An O atom (bonded to Mo) of intact adsorbed MoOCl4 on clean (-111) face of HfO2 in the monoclinic phase (adsorbate coverage of 0.76 per nm²) was studied in r2SCAN ΔSCF on r2SCAN+rVV10 geometries (remark: not checked against measurements), where its initial-state component of the O 1s binding energy shift with respect to O bound to Mo in gaseous MoOCl4 equals -1.00 eV. Within r2SCAN ΔSCF on r2SCAN+rVV10 geometries, a surface O atom (bonded to H and 2 La, and to Zr of the adsorbate; level with the adsorbate-free surface's top heavy atom; one of 2 alike) beside the adsorbed product of the step O-Zr(C5H5)(NMe2)2* + H2O → O-Zr(C5H5)(NMe2)(OH)* + HNMe2 (earlier: ZrCp(NMe2)3 binds at O-H and loses NMe2 as HNMe2) on La2O3(0001) (hexagonal, hydroxylated, 10.0 OH/nm²) (adsorbate coverage of 0.83 per nm²) (remark: its lab check passed, but had no case like this; one of several forms of this termination; the surface is metastable, as it has a lower form; the substrate's O line converged slowly; the product may have lower forms) is found to have an O 1s initial-state shift vs. the substrate line of 1.14 eV.